[DFT (r2SCAN)] AlCoHf (P31m), neutral vacancy on the Co sublattice (6-fold site), supercell of 27 atoms: avg. 1NN radial relaxation around the defect (+ outward, − inward) = -0.176 angstrom, greatest distance moved by any host atom = 0.250 angstrom
[HSE12s] ZnCu2CaBa2O6 (P4/mmm), (101)-oriented surface, 3.7 Å thick layer: DOS near E_F (about ±0.2 eV) = 0.268 states/eV per atom
[HSE12s] GaB3N3P (P3m1), (11-20)-oriented surface, 7.2 Å thick layer: ionisation energy = 4.90 eV
[DFT (r2SCAN)] Ga4AgCuAs2Te4 (C222): volume per atom = 26.8 A^3/atom
[r2SCAN+rVV10] Fe5O8 (C2/m), (110)-oriented surface, 4.8 Å thick layer: ionisation energy = 5.74 eV
[r2SCAN+rVV10] Sc4Sr3O9 (R3), Pb-on-Sc substitution (site 2 of 4), on 1 of 8 sublattice sites: net magnetic moment of the simulation cell (spin only) = 1 μB, highest spin magnetic moment among all atomic sites = 0.169 μB
[hybrid DFT (HSE06)] BaNa4As2 (R-3m), neutral Ba-on-Na antisite (11-fold site), supercell of 28 atoms (remark: doubtful): net magnetic moment of the simulation cell (spin only) = 0.000 μB, highest spin magnetic moment among all atomic sites = 0.000 μB
[DFT (PBEsol)] Zn5Ag4Pd (P4/mmm): E_f = -0.16 eV/atom
[B3LYP] Y2CN2O2 (P-3m1): computed widest DOS gap near the Fermi level E_F = 5.490 eV, computed E_LUMO − E_HOMO = 5.490 eV
[DFT (r2SCAN)] IrCa2B (R3m), Ga-on-B substitution, on 1 of 13 sublattice sites (remark: doubtful): substitutional energy = -0.65 eV
[HSE12] Ti2Sc2N3 (P-1), C-on-N substitution (next to 4 Sc and 2 Ti), on 1 of 15 sublattice sites: DOS near E_F (about ±0.4 eV) = 0.271 states/eV per atom
[DFT (r2SCAN)] La2Pt4Al3Sn (P-4m2), Zn substituting for Al (4-fold site), 16.7% Zn: a = 4.409 angstrom, c = 10.40 angstrom, average nearest-neighbor distance at the 4-coordinate dopant site = 2.713 angstrom, change in average atomic volume = -0.088 %
[r2SCAN+SOC] Nb4Ta2As3P3 (Cm), neutral vacancy on the Nb sublattice (site 4 of 4), supercell of 36 atoms: DOS near E_F (about ±0.4 eV) = 0.365 states/eV per atom
[TM] AgCuS6 (C2/m) (remark: doubtful: it includes the strain energy of another functional's geometry): E_f = -0.02 eV/atom
[MACE-MPA-0 (machine-learned potential)] Pt3TeSSe4 (P3), neutral Pt-on-Se antisite (site 2 of 2), 27-atom cell, from the pure elements (remark: doubtful: it includes the strain energy of another functional's geometry): E_f = 0.72 eV
[HISS] Au3Rb5O2 (Pbam), (100)-oriented surface, 7.3 Å thick layer: computed E_g = 2.26 eV